First-principles data

Li3Mn(HPO4)(PO4) [P21]
functional: r2SCAN+U
formation energy: -2.40 eV per atom